Computed values

RPBE//rev-vdW-DF2 run on CH3OH* → CH2OH* + H* on Ru(10-15) precovered with 5.9 C2H5/nm², in-plane cell area 1.35 nm² (remark: the layer has a lower arrangement that the search missed; the barrier may be too high, as the path starts above the reactants' lowest state; the layer rearranges into a higher form than its reference, and a lower one may exist; the search may have missed a lower arrangement of the layer) finished: energy of the activated complex relative to the reactant in the gas phase = 2.15 eV, coverage-induced shift of the transition-state energy from its clean-surface value, both relative to the gas phase = 1.92 eV
G0W0@ωB97X-D3(BJ)//ωB97X-D3(BJ) run on gaseous SnOCl, name: chlorooxotin (remark: not checked against measurements) finished: ionisation energy of occupied level 1, counted from the highest, degenerate levels grouped = 10.4 eV, ionisation energy of occupied level 2, counted from the highest, degenerate levels grouped = 10.5 eV, ionisation energy of occupied level 3, counted from the highest, degenerate levels grouped = 11.3 eV, ionisation energy of occupied level 4, counted from the highest, degenerate levels grouped = 11.8 eV, ionisation energy of occupied level 5, counted from the highest, degenerate levels grouped = 11.8 eV, ionisation energy of occupied level 6, counted from the highest, degenerate levels grouped = 11.9 eV
ωB97M-V/C-PCM//B3LYP-D4 run on Si-O bond cleavage in Si(OH)3-OH by H3PO4 in aqueous solution, extra explicit waters: 6, etchant: 1 M, mechanism: associative (remark: this method missed its lab check; the change with temperature is unreliable) finished: decadic logarithm of the Eyring–Polanyi rate per bond in s⁻¹ at 80 °C with etchant at 1 mol dm⁻³ = 0.5, decadic logarithm of the Eyring–Polanyi rate per bond in s⁻¹ at 160 °C with etchant at 1 mol dm⁻³ = 0.8
B3LYP-D4/C-PCM run on second intermediate in the aqueous cleavage of the Si-N bond of Si(NHSiH3)(OH)2-NHSiH3 (a cluster model of silicon nitride) by OH⁻ with N(CH3)4⁺, 3 further explicit waters, etchant at 1 mol/L, its parts already together, associative path; at this point: adduct finished: Si(central)–N(leaving) bond length = 2.151 Å
r2SCAN on r2SCAN+rVV10 geometries run on clean (010)-oriented NiSi surface (Pnma convention, b shorter than a and c), Cl atom (in Cl4W; bonded to W) of reacted WCl5 (split into Cl4W (on Ni and Si) and Cl (on Si)), adsorbate coverage of 0.89 per nm² (remark: the thin slab distorts; the surface is metastable, as it has a lower form; other products may be lower; a charge-transfer final state, so the main line may lie higher) finished: q_Bader(Cl) with the core hole (hole charge included) = 0.03 e, adsorbate's uptake of Bader electrons in response to core ionisation (overstates the charge transfer) = 0.86
r2SCAN+rVV10 on rescaled rev-vdW-DF2 geometries run on subsurface interstitial C under the Al-terminated NiAl(100) surface, 1.5 C atoms/nm², most stable site up to 2.15 Å deep (remark: the same calculation in rev-vdW-DF2 missed its lab check on pure metals; a host atom moved far off its site; metastable, as a structure with a displaced host atom lies lower) finished: relative energy vs. surface C = 2.49 eV
r²SCAN run on wurtzite Zn0.67Mg0.33O with Ga on 4.17% of the cation sites and compensating vacancies on 2.08% of the cation sites, stress-free, one quasi-random Zn29Mg16Ga2O48 cell, lowest unconstrained path found for polarization reversal in 48 formula units (remark: not checked against measurements) finished: transition-state energy for polarization switching, relative to the initial polar state = 42.4 meV per formula unit
PBEsol run on monoclinic (P21/c) Hf0.75Zr0.25O2 with Ge on 3.12% of the cation sites, stress-free, one quasi-random Hf23Zr8GeO64 cell (remark: not checked against measurements) finished: ⟨ε∞⟩ = 5.04
PBEsol on HSE06 geometries run on zinc-blende SiGe (space group F-43m), defect pair of silicon-site gallium and hydrogen in an interstitial position, an ordered alloy, charge -1, spin 1/2, about Cs symmetry, nucleus: Si with 4 Ge at 2.39 to 2.40 Å, 8.23 Å from the atom with the most spin, mean of 2 alike (remark: this charge is never the stable one; probably depends on the cell's size) finished: Voronoi spin population of the atom = 0.012 electrons
r²SCAN run on amorphous In-Ga-Zn-O (In:Ga:Zn = 2:1:3), O atom (neighbours Zn at 1.89 Å (which has 4 O), Zn at 1.92 Å (4 O), In at 2.15 Å (5 O); 3.09 Å from the defect) at an O vacancy holding one H (charge -1; as H on metal; the missing O was bonded to 2 In and 2 Zn; nearest metals In at 2.2 Å, In at 2.3 Å, Zn at 2.4 Å, Ga at 2.9 Å and Zn at 3.0 Å) (remark: not checked against measurements; a learned potential made the glass; it may ionize in a larger cell; metals trap two of the electrons, and in HSE06 such forms are almost never as stable as charge +1; without the cell's charged background, about 0.2 eV higher per unit of positive charge; with the core hole its sign may differ) finished: ΔEB(O 1s, initial state) with respect to the pristine-film O average = -0.41 eV, O 1s binding energy shift in the initial-state approximation, relative to the same atom without the defect = -0.27 eV
r²SCAN run on amorphous indium-zinc oxide (1:1 In:Zn), Zn atom (bonded to 4 O; 3.67 Å from the defect) at an O vacancy holding one H (charge -1; as H on metal; the missing O was bonded to 1 In and 2 Zn; nearest metals Zn at 1.8 Å, In at 2.4 Å, Zn at 2.4 Å, In at 3.4 Å and Zn at 3.7 Å) (remark: such values missed their lab check; a learned potential made the glass; it may ionize in a larger cell; metals trap two of the electrons, and in HSE06 such forms are almost never as stable as charge +1) finished: zinc-67 quadrupolar coupling C_Q = 17.1 MHz, asymmetry parameter η of the electric field gradient tensor = 0.60
ωB97X-D3(BJ) run on transition state of the gas-phase ligand exchange Pt(CH3)2(cod) + AlI3 → Pt(CH3)(cod)I + Al(CH3)I2, singlet path; cod: 1,5-cyclooctadiene finished: imaginary frequency magnitude = 54 1/cm, q_Hirshfeld (first reactant fragment) = 0.29 e
HSE06 run on zinc-blende InP (space group F-43m), Mg on In's site next to P on In's site, in its lowest form at each charge finished: relaxation volume in charge state -1 with the Fermi level at the valence band maximum = -14.8 Å³, Ω_rel for q = -1 with EF at the conduction-band minimum = -29.0 Å³, biaxial strain coefficient of the defect formation energy ((001) plane, tensile positive), lowest value over all orientations, charge state -1, Fermi energy at the valence-band edge = 55 meV/%, biaxial strain coefficient of the defect formation energy ((001) plane, tensile positive), highest value over all orientations, charge state -1, Fermi energy at the valence-band edge = 62 meV/%, dE_f/dε for uniaxial stress ∥ [110] (ε > 0 in tension, q = -1, EF = E_VBM, min. over orientations) = -3 meV/%, upper limit over orientations of the formation energy vs. tensile strain slope, uniaxial stress along [110], charge -1, Fermi energy at the valence band edge = 65 meV/%
PBEsol on HSE06 geometries run on alpha-Al2O3 (space group R-3c), Mn on Al's site, charge +1, spin 3/2, about C3 symmetry, nucleus: Al with 6 O at 1.85 to 1.97 Å, 3.49 Å from the atom with the most spin, mean of 3 alike (remark: the sign means little, as η is near 1) finished: quadrupole coupling constant CQ(²⁷Al) = 2.20 MHz
r2SCAN+rVV10 with HSE06 band edges run on tetragonal MgZnSe2 (space group P-4m2), selenium-site chlorine, ordered alloy, chemical potentials referenced to the elemental phases (remark: not checked against measurements) finished: defect formation energy E^f for a mid-gap Fermi level = -0.59 eV, preferred defect charge q with the electron chemical potential at mid-gap = 1 e
r²SCAN run on amorphous In-Zn oxide (In:Zn = 2:1), Zn atom (neighbours O at 1.97, 1.98 and 2.01 Å; H at 1.78 Å; nearest metal Zn at 3.00 Å; 1.78 Å from the defect) at an O vacancy with one H 2.7 Å away (charge -1; as H on metal; the missing O was bonded to 3 In and 1 Zn; the metals nearest to the vacant site are In at 1.5 Å, In at 2.1 Å, Zn at 2.2 Å, In at 2.4 Å and In at 3.7 Å) (remark: such values missed their lab check; a learned potential made the glass; it may ionize in a larger cell; metals trap two of the electrons, and in HSE06 such forms are almost never as stable as charge +1) finished: zinc-67 quadrupolar coupling C_Q = 23.2 MHz, asymmetry parameter η of the electric field gradient tensor = 0.42
rev-vdW-DF2 run on Cl transfer to the surface (SiH2Cl2* → SiH2Cl* + Cl*) on the Si-terminated NbSi2(10-12) slab with a preadsorbed Br layer of 6.5 atoms nm⁻², in-plane cell area 1.53 nm² (remark: this method missed its lab check on clean surfaces' barriers; the surface itself rearranges; an adsorbed state may be short-lived; the layer rearranges into a higher form than its reference, and a lower one may exist; only an estimate, as no saddle converged) finished: forward barrier Ea,fwd, referenced to the adsorbed reactant = 1.15 eV
rev-vdW-DF2 run on reaction Ru(chd)(CO)3* → Ru(cyclo[CH2CHCHCHCHCH])(CO)3* + H* on Ru/Si-terminated CsCl-type RuSi(110), chd: 1,3-cyclohexadiene (remark: this method puts whole depositions too far uphill; an adsorbate's ring lies on the surface, and has nearly left its metal) finished: surface reaction energy ΔE, each adsorbate in its own cell = 0.03 eV
PBEsol on HSE06 geometries run on α-quartz silica, defect pair of silicon-site carbon and potassium in an interstitial position, charge 0, spin 1/2, about C1 symmetry, nucleus: Si with 4 O at 1.60 to 1.62 Å, 2.86 Å from the atom with the most spin finished: Voronoi spin population of the atom = 0.020 electrons
DD-PBE0 run on one F atom replacing one O atom in amorphous In-Ga-Zn oxide (In:Ga:Zn atomic ratio 5:1:6), site-averaged (remark: a learned potential made the glass; not checked against measurements; a lower hop is often missed; one hop doesn't show how mobile it is) finished: lowest barrier to a single site-to-site hop of F, q = +1 = 1.74 eV
HSE06 run on A-type lanthanum oxide, defect pair of lanthanum-site germanium and a missing oxygen atom, charge 0, spin 1/2, on the O site with 4 La at a mean 2.39 Å, about Cs symmetry, nucleus: La with 6 O at 2.32 to 2.84 Å, 3.91 Å from the atom with the most spin (remark: this charge is never the stable one; the isotropic part lacks core polarization) finished: A_iso(¹³⁹La) = 139 MHz, ¹³⁹La dipolar hyperfine term A_dip (A∥ = A_iso + 2A_dip) = 7.90 MHz
RPBE//rev-vdW-DF2 run on AlH2Cl* → AlHCl* + H* over the clean Al-terminated D023-ZrAl3(110) surface (remark: this method puts whole depositions too far uphill) finished: surface reaction energy ΔE, each adsorbate in its own cell = 0.16 eV
PBEsol on HSE06 geometries run on monoclinic hafnium oxide (space group P2_1/c), defect pair of hafnium-site magnesium and hafnium-site zirconium, charge -1, spin 1/2, about C1 symmetry, nucleus: Hf with 7 O at 2.04 to 2.23 Å, 2.23 Å from the atom with the most spin (remark: this charge is never the stable one; the isotropic part lacks core polarization) finished: A_iso(¹⁷⁷Hf) = -13.1 MHz, ¹⁷⁷Hf anisotropic hyperfine parameter b (A∥ = a + 2b) = -0.45 MHz
LAK with a full core hole on r2SCAN geometries run on amorphous indium-gallium oxide (1:2 In:Ga), O atom (neighbours Ga at 1.82 Å (which has 4 O), Ga at 1.84 Å (4 O), In at 2.52 Å (6 O)), undefected host, quenched structure no. 7, broadening width 1 eV, energies corrected to reproduce the experimental peak in ZnO (remark: not checked against measurements; a learned potential made the glass) finished: O K-edge XAS peak cross-section (1st of 2 peaks) = 0.90 Mb, peak absorption cross section at the oxygen K edge (2nd peak out of 2) = 1.16 Mb
LAK on r2SCAN geometries run on amorphous In-Ga-Zn-O (In:Ga:Zn = 2:1:2), O atom (bonded to 4 In; 3.75 Å from the defect) at an O vacancy (charge +2; the missing O was bonded to 1 In, 1 Ga and 1 Zn; nearest metals Zn at 2.7 Å, Zn at 2.7 Å, Ga at 2.8 Å, In at 3.1 Å and Ga at 3.6 Å) (remark: such values missed their lab check; a learned potential made the glass; includes a lasting rearrangement of the glass) finished: ¹⁷O QCC (C_Q) = -3.18 MHz
PBEsol run on amorphous InGaZnO4 with a surface OH density of 6.9 nm⁻², band of the symmetric C-H stretch of CH3 bonded to Si (3 modes per cell) at the reacting site after the step O-H* + SiMe3(NMe2) → O-SiMe3* + HNMe2, in-plane cell area of 1.2 nm² (remark: one small patch, and a learned potential made the glass; the product may have lower forms) finished: average length of the stretching bonds = 1.105 Å
rev-vdW-DF2 with HSE06 band edges run on trigonal yttrium oxyfluoride, palladium in an interstitial position, chemical potentials referenced to the elemental phases (remark: a lower state may be missing; not checked against measurements) finished: defect formation energy E^f for a mid-gap Fermi level = 4.52 eV, preferred defect charge q with the electron chemical potential at mid-gap = 0.00 e
HSE06 on r2SCAN geometries run on amorphous In-Ga oxide (In:Ga = 3:1), Ga atom (neighbours O at 1.82, 1.85 and 1.86 Å; H at 1.56 Å; nearest metal Ga at 3.01 Å; 1.56 Å from the defect) at an O vacancy holding two H (charge +2; as one H on metal and a hydroxyl; the missing O was bonded to 2 In and 2 Ga; nearest metals Ga at 1.8 Å, In at 2.4 Å, Ga at 2.4 Å, In at 2.4 Å and Ga at 3.4 Å) (remark: such values missed their lab check; a learned potential made the glass) finished: ⁷¹Ga quadrupolar coupling constant C_Q = 17.1 MHz, asymmetry parameter η of the electric field gradient tensor = 0.83
r²SCAN run on tetragonal Nb4N3 (space group I4/mmm), bound O–vacancy pair, with the vacancy on the N site,, minimum-energy V_N site, O neighbors: 6 Nb finished: energy quantum of the softest of the three localised oxygen vibrations with the host held fixed = 46 meV, O LVM energy (middle of 3 modes, fixed host) = 46 meV, vibrational quantum hν of O in a rigid host (stiffest of three modes) = 53 meV
optB88-vdW//rev-vdW-DF2 run on reaction NiCp(NO)* → Ni(NO)* + (Cp)* on Si-terminated NiSi2(111) precovered with 7.8 Cl per nm², in-plane cell area 1.15 nm² (remark: the same calculation in rev-vdW-DF2 missed its lab check on clean surfaces' barriers; the surface itself rearranges; the layer rearranges into a higher form than its reference, and a lower one may exist; the clean surface was searched harder than the layer; only an estimate, as no saddle converged; it binds differently on the clean surface) finished: coverage-induced shift of the transition-state energy from its clean-surface value, both relative to the gas phase = 1.84 eV
rev-vdW-DF2 run on H elimination from adsorbed H2O to adsorbed OH on Si-terminated PtSi(011) (lattice axes b < a < c) carrying 15.8 preadsorbed Si/nm², in-plane cell area 1.58 nm² (remark: the surface itself rearranges; the search may have missed a lower arrangement of the layer) finished: stretched O-H bond length in the TS geometry (bond breaking) = 1.19 Å, magnitude of the imaginary vibrational wavenumber at the saddle point, slab kept rigid = 749 1/cm, net adsorbate charge at the transition state from Bader analysis = -0.35 e, ΔZPE‡ (forward) = -0.14 eV
rev-vdW-DF2 run on reaction Ir(hfac)(CO)2* → Ir(hfac)(CO)* + CO* on Ir(211) precovered with 7.7 CO per nm², 1.82 nm² cell, hfac: hexafluoroacetylacetonate (remark: this method missed its lab check on clean surfaces' barriers) finished: energy of the activated complex relative to the reactant in the gas phase = -1.23 eV, coverage-induced shift of the transition-state energy from its clean-surface value, both relative to the gas phase = 2.95 eV